First-principles data

Tricarbonyl(trimethylenemethane)ruthenium adsorbed on a full inhibitor layer of acetylacetone (enol) (bound by Hacac + OH* → C5H7O2* + H2O; 2.8 per nm²) on model native oxide of Cu: Cu₂O(100), bridging OH coverage 5.6 per nm² (surface cell area 1.43 nm²) was studied in r2SCAN+rVV10, where its shortest distance from the molecule's C to an inhibitor's H equals 2.62 angstrom, its z(Ru, precursor) − z(top heavy atom, undisturbed layer) equals 2.8 angstrom and its sum of the Bader net atomic charges over the adsorbed molecule equals -0.01 e.

Mo(CO)6 adsorbed on a full inhibitor layer of ethanethiol (bound by EtSH → C2H5S* + ½ H2; 6.1 per nm²), less one molecule per cell, on clean W(110) surface (surface cell area 1.48 nm²) was studied in r2SCAN+rVV10, where its shortest distance from the molecule's C to an inhibitor's H equals 2.67 angstrom, its z(Mo, precursor) − z(top heavy atom, undisturbed layer) equals 2.2 angstrom and its sum of the Bader net atomic charges over the adsorbed molecule equals -0.12 e.

Within r2SCAN+rVV10, bis(ethylcyclopentadienyl)ruthenium adsorbed on a full inhibitor layer of acetic acid (bound by AcOH → C2H3O2* + ½ H2; 6.7 per nm²) on clean Cu(111) surface (surface cell area 1.48 nm²) is found to have a shortest distance from the molecule's C to an inhibitor's H of 2.47 angstrom, a z(Ru, precursor) − z(top heavy atom, undisturbed layer) of 3.2 angstrom and a sum of the Bader net atomic charges over the adsorbed molecule of 0.02 e.

Bis(cyclopentadienyl)ruthenium adsorbed on a full inhibitor layer of butylphosphonic acid (bound by BuPO3H2 + OH* → PC4H10O3* + H2O; 0.7 per nm²) on methylated amorphous SiO2 (a model of SiOCH), with 2.8 Si-CH3 and 1.4 OH per nm² (1.45 nm² cell) was studied in r2SCAN+rVV10 (remark: one patch of a glass that a learned potential made; the slab may have a lower form), where its shortest distance from the molecule's C to an inhibitor's H equals 2.20 angstrom, its z(Ru, precursor) − z(top heavy atom, undisturbed layer) equals 1.0 angstrom and its sum of the Bader net atomic charges over the adsorbed molecule equals 0.03 e.

(cyclopentadienyl)tris(dimethylamido)hafnium adsorbed on a full inhibitor layer of 2,2,6,6-tetramethyl-3,5-heptanedione (enol) (bound by Hthd + NH2* → C11H19O2* + NH3; 1.7 per nm²), less one molecule per cell, on amorphous Si3N4 with 4.3 NH2 and 4.3 NH per nm² (1.16 nm² cell) was studied in r2SCAN+rVV10 (remark: one patch of a glass that a learned potential made; the reference layer relaxed to a lower form; the slab has a lower form), where its shortest distance from the molecule's C to an inhibitor's H equals 2.56 angstrom, its z(Hf, precursor) − z(top heavy atom, undisturbed layer) equals 0.4 angstrom and its sum of the Bader net atomic charges over the adsorbed molecule equals 0.00 e.

Within r2SCAN+rVV10, Mo(C6H6)2 adsorbed on a full inhibitor layer of (dimethylamino)trimethylsilane (bound by SiMe3(NMe2) + H* → SiC3H9* + C2H7N; 2.7 per nm²) on amorphous Al2O3 with 7.2 OH per nm² (1.11 nm² cell) (remark: one patch of a glass that a learned potential made; the slab has a lower form) is found to have a shortest distance from the molecule's C to an inhibitor's H of 2.71 angstrom, a z(Mo, precursor) − z(top heavy atom, undisturbed layer) of 1.9 angstrom and a sum of the Bader net atomic charges over the adsorbed molecule of 0.01 e.